Calculated properties

crystal, space group, method, formation energy per atom [eV atom⁻¹], measured
Lu3O4Cl, "Cmcm, no. 63", DFT (r2SCAN), -3.7, -
cesium barium telluride (Cs2BaTe2), "C2/c, no. 15", DFT (r2SCAN), -1.5, -
Co3Cu, P63/mmc, DFT (r2SCAN), 0.1, -
Ag2WO4, Fd-3m, DFT-PBEsol, -1.2, Ag2WO4 (phase not stated): formation enthalpy = -221.2 kcal/mol (298 K)
MnAsO4 (manganese(III) arsenate), "I4_1md, no. 109", r²SCAN+rVV10, -1.6, -
magnesium chromium sulfide (Mg3CrS4), "Pm-3m, no. 221", DFT-PBE, -1.2, -
Be3B2O6, "Cm, no. 8", DFT (r2SCAN), -2.7, Be3B2O6 (phase not stated): formation enthalpy = -3139.3 kJ/mol (298.15 K)
MgCrP2O7, "C2, no. 5", r²SCAN+U, -2.6, -